Simulation summary

Q: What does r2SCAN with HSE06 band edges give for ScNi2 on Ge(111) (remark: this method failed its lab check)?
A: The φ$_{Bn}$ is 0.43 eV and the φ$_{Bp}$ is 0.22 eV.

Q: What does r2SCAN with HSE06 band edges give for the GaSb (100)–YCu$_2$ interface (remark: this method failed its lab check)?
A: The φ$_{Bn}$ is 0.08 eV and the φ$_{Bp}$ is 0.46 eV.

Task: estimate the r2SCAN with hybrid band edges result for amorphous Y0.8Pr0.2O1.5 on Si (remark: a learned potential made the glass; this method failed its lab check; 4f levels left out).
Answer: conduction band offset of Y$_{0.8}$Pr$_{0.2}$O$_{1.5}$ with respect to Si 1.777 eV and valence band offset of Si with respect to Y$_{0.8}$Pr$_{0.2}$O$_{1.5}$ 2.537 eV

Q: What does r2SCAN+rVV10 with HSE06 band edges give for a Fe$_4$N (110) [Pm-3m] contact on Ga$_2$AsP (100) [P-4m2] [zincblende (110)] (remark: this method failed a lab check: a barrier's change between two metals on one substrate)?
A: The φ$_{Bn}$ is 1.29 eV and the φ$_{Bp}$ is 0.47 eV.